Simulation summary

Task: estimate the PBEsol on HSE06 geometries result for the (Mn_Ga + Be_i) complex in gallium nitride (charge +1, spin 5/2, about Cs symmetry, nucleus: Mn with 4 N at 1.97 to 2.18 Å and 1 Be at 2.28 Å, part of the defect and with the most spin) (remark: not checked against measurements; the sign means little, as η is near 1).
Answer: quadrupole coupling eQVzz/h of ⁵⁵Mn -67.1 MHz